Compound, Space group, Method, Computed bandgap energy [eV]
tetragonal V3Au2, I4/mmm, DFT-r2SCAN, 0.00